## α-Al2O3 in R-3c, Zr on Al's site next to interstitial H, in its lowest form at each charge
HSE06 results
remark: the supercell may bias an open shell's anisotropy; not checked against measurements
defect level E(0/-1) − E_v, hydrostatic strain with ΔV/V₀ = -1.5%: 7.054 eV
defect level E(0/-1) − E_v, hydrostatic strain with ΔV/V₀ = +1.5%: 6.928 eV
CTL (0/-1) referenced to the valence band edge, -2% in-plane biaxial strain on (001): 7.092 eV
CTL (0/-1) referenced to the valence band edge, +2% in-plane biaxial strain on (001): 6.685 eV
(0/-1) charge transition level above the VBM at -1% strain under uniaxial stress along [100], most favorable defect orientation: 7.000 eV
(0/-1) charge transition level above the VBM at +1% strain under uniaxial stress along [100], most favorable defect orientation: 6.926 eV